Calculated properties

We ran r²SCAN ΔSCF on HSE06 geometries on a Ga atom (bonded to 4 N at 1.88 to 2.29 Å; 2.0 Å from the defect's centre; 5.8 Å into the GaN from the interface at the N face (000-1) of GaN) at interstitial H (charge +1; 4.7 Å into the GaN from the interface at the Ga face (0001) of GaN) in a stack of SiO2/GaN structure with polar interfaces (remark: atoms' shifts narrowly missed their lab check; one small model of the interface) and found that its core-level Ga 2p binding-energy shift (relative to the mean line inside the GaN without the defect) is 1.06 eV.

When an anti-aligned HfSe2 bilayer in the AbC AcB registry (site letters run upward through the stack, cations lowercase and anions uppercase) is calculated with HSE06 on r²SCAN+rVV10 geometries (remark: not checked against measurements), the mean electrostatic potential at the upper layer's atoms minus the lower's is 42.7 mV.

When gaseous RuCl2 (name: ruthenium dichloride) is calculated with binary-encounter-Bethe (BEB) theory on Hartree-Fock orbitals with an ωB97M-V threshold (remark: not checked against measurements; Hartree-Fock's electronic state may differ from DFT's), the peak total electron-impact ionization cross section is 10.8 Å² and the electron energy at the peak of the ionization cross section is 72 eV.

We ran GGA-PBEsol on H at the Mo(110)/bcc Ta(110) coincidence interface (solute coverage 1 atom per 0.63 nm², 9:8 coincidence cell, 19.5° rotation, Ta strained 1.1% and 1.1%) (remark: the same calculation in r2SCAN missed its lab check; an idealized interface, with no sites tried inside the Ta; an atom of the conductor has entered the other material) and found that its Rice-Wang change in the work of separation per solute atom (negative if embrittling) (solute on the Mo fracture surface) is -0.67 eV.

When cleavage of NH2* into NH* and H* on Mo(110) with 12.5 NH per nm² preadsorbed (supercell area of 1.12 nm²) is calculated with harmonic transition-state theory on optB88-vdW//rev-vdW-DF2 (remark: the same calculation in rev-vdW-DF2 missed its lab check on clean surfaces' barriers; the barrier may be too high, as the path starts above the reactants' lowest state), the log10 of the forward rate constant in s⁻¹ (200 °C) is 2.8, the log10 of the forward rate constant in s⁻¹ (300 °C) is 4.6 and the log10 of the forward rate constant in s⁻¹ (400 °C) is 5.9.

When a pair of neutral N and Sn atoms in vacuum (lowest-lying state found, unrestricted orbitals) is calculated with scalar-relativistic r²SCAN, the net number of unpaired spins (0.45 Å apart) is 1, the net number of unpaired spins (0.5 Å apart) is 1, the net number of unpaired spins (0.6 Å apart) is 1, the net number of unpaired spins (0.7 Å apart) is 1, the net number of unpaired spins (0.8 Å apart) is 1 and the net number of unpaired spins (0.9 Å apart) is 1.

We ran rev-vdW-DF2//r²SCAN+rVV10 on the reaction O-H* + Ru(EtCp)2 → O-Ru(EtCp)* + EtCpH (Ru(EtCp)2 = bis(ethylcyclopentadienyl)ruthenium) at a full inhibitor layer of (tert-butyl)(dimethylamino)dimethylsilane (bound by SiMe2(tBu)(NMe2) + H* → SiC6H15* + C2H7N; 0.7 per nm²) on methylated amorphous SiO2 (a model of SiOCH), with 2.8 Si-CH3 and 1.4 OH per nm² (1.45 nm² cell) (remark: not checked against measurements; one patch of a glass that a learned potential made; the slab may have a lower form) and found that its transition-state energy (relative to the separated reactants) is 1.85 eV, its activation barrier (from the adsorbed state) is 2.60 eV, its shift of the transition-state energy by the inhibitor (inhibited less uninhibited surface, each at its best site) is 0.64 eV, its reaction energy (from the separated reactants to the adsorbed products) is 1.04 eV and its reaction energy (from the separated reactants to the separated products) is 2.48 eV.

When the electron-attachment-induced fragmentation of vapor-phase BaH2 into BaH⁻ and neutral H is calculated with PBE0-D3(BJ)//ωB97X-D3(BJ) (remark: not checked against measurements), the thermochemical threshold energy at 0 K is 1.61 eV.

We ran RPBE//rev-vdW-DF2 on CH2CH* → CH2* + CH* on the Si-terminated (10-11) surface of hexagonal MoSi2 and found that its activation barrier from the adsorbed reactant is 1.01 eV.

We ran r²SCAN on HSE06 geometries on an indium–oxygen divacancy (VIn–VO) in monoclinic InGaZnO4 (P2/m) (Ga and Zn ordered in rows, charge 0, spin 1/2, on the In site with 6 O at a mean 2.19 Å and the O site with 3 In and 1 Zn at a mean 2.12 Å, about Cs symmetry, nucleus: In with 6 O at 2.15 to 2.21 Å, 3.82 Å from the atom with the most spin) (remark: the isotropic part lacks core polarization) and found that its isotropic ¹¹⁵In hyperfine coupling a is -1.10 MHz and its axial ¹¹⁵In hyperfine coupling b (A∥ = a + 2b) is 0.39 MHz.

We ran r²SCAN on HSE06 geometries on substitutional phosphorus on the silicon site paired with substitutional phosphorus on the silicon site (PSi–PSi) in beta-Si3N4 (charge +1, spin 1/2, about C1 symmetry, nucleus: Si with 4 N at 1.72 to 1.75 Å, 5.99 Å from the atom with the most spin) (remark: this charge is never the stable one; the isotropic part lacks core polarization) and found that its isotropic ²⁹Si hyperfine coupling a is -26.4 MHz and its axial ²⁹Si hyperfine coupling b (A∥ = a + 2b) is -1.56 MHz.

When an O vacancy near the a-HfO2/monolayer-MoS2 interface (1.1 Å into the a-HfO2 from interface 1) is calculated with r²SCAN+rVV10 (remark: one site in one model; one charge is only metastable; the defect moves or rebonds away from this site; a lower structure may be missing; the same calculation in HSE06 missed its lab check), the transition level above valence band of monolayer MoS2 (+2/0) is 2.67 eV.